Simulation summary

PbAu3O6 (space group C2/m) by DFT (r2SCAN) => Au–O nearest-neighbor distance 1.97 Å, Pb–O nearest-neighbor distance 2.41 Å
GdCu3Mn4O12 (space group Im-3) by DFT (r2SCAN) => magnetic Curie temperature 304 K, molecular-field ordering temperature 345 K, Curie-Weiss temperature θ_CW 93 K, bandwidth of spin-wave excitations 91 meV
ZnV0.5Rh1.5O4 (space group Fd-3m), statistically disordered mixed crystal by r2SCAN+U => ΔH_mix -2.1 meV/atom, regular-solution interaction parameter -0.039 eV per shared site, total spin moment per atom 0.00 μB per atom, density 6.71 g/cc, relative volume of mixing ΔV_mix/V_Vegard -0.1 %
glassy B15Fe56Ta16Y13 by DFT (r2SCAN) (remark: a learned potential made the glass; the density missed its lab check) => mean coordination by solid-angle shells 11.650, mean bond length by solid-angle shells 2.684 Å
NaCeF4 (space group I41/amd) by hybrid DFT (HSE06) => theoretical bandgap 4.61 eV
Dy3CoGaSe7 (space group P6_3) by DFT (r2SCAN) => mean Dy Bader volume 16.6 Å³, mean Co Bader volume 11.7 Å³, mean Ga Bader volume 13.2 Å³, mean Se Bader volume 29.2 Å³
TiFeCo2Ir2Al2 (space group P-4m2) by r2SCAN + SOC => m_L(Ti) with spins along the c direction -0.011 μ_B, m_L(Fe) with spins along the c direction 0.083 μ_B, m_L(Co) with spins along the c direction 0.024 μ_B, m_L(Ir) with spins along the c direction 0.018 μ_B, μ_orb of Ti (spins ∥ a) -0.017 μ_B, μ_orb of Fe (spins ∥ a) 0.087 μ_B
SnSiP3 (space group Pnma) by r2SCAN + SOC (remark: The undoped crystal's own electrons and holes change the coefficient by 10 μV/K or more up to 10²¹ per cm³ at 300 K, up to 10²¹ at 600 K and up to 10²¹ at 900 K, and the second set's often at heavier doping and lower temperature too. Those values, of which some even have their sign reversed, hang on the overlap, and on giving electrons and holes the same relaxation time. r2SCAN can close a real gap. HSE06 gives these bands no gap) => intrinsic Seebeck coefficient at 900 K -3 μV K⁻¹
PtGeSe (space group Pca2_1), N_Se by hybrid DFT (HSE06) => (0/−) charge transition level above the VBM 0.50 eV, (0/−) charge transition level below the CBM 0.35 eV
Ca2MnGaS5 (space group Cmc2_1) by DFT (r2SCAN) => rms displacement of Ga along the a axis at 298 K 0.087 Å, root-mean-square displacement of gallium atoms along b at 298 K 0.105 Å, u_rms of Ga along c at 298 K 0.095 Å, rms displacement of S along the a axis at 298 K 0.094 Å, root-mean-square displacement of sulfur atoms along b at 298 K 0.107 Å, u_rms of S along c at 298 K 0.097 Å
In2CrVO6 (space group R3) by r2SCAN+U => root-mean-square displacement of In along one axis at 298 K 0.065 Å, root-mean-square displacement of Cr along one axis at 298 K 0.058 Å, root-mean-square displacement of V along one axis at 298 K 0.060 Å, root-mean-square displacement of O along one axis at 298 K 0.073 Å
Hf2N2Se (space group P63/mmc), holes by HSE06 + SOC => absolute Seebeck coefficient S(T = 300 K) at doping level N = 1e+18 cm⁻³ 472 μV K⁻¹, absolute Seebeck coefficient S(T = 300 K) at doping level N = 1e+19 cm⁻³ 277 μV K⁻¹, absolute Seebeck coefficient S(T = 300 K) at doping level N = 1e+20 cm⁻³ 108 μV K⁻¹, absolute Seebeck coefficient S(T = 300 K) at doping level N = 1e+21 cm⁻³ 36 μV K⁻¹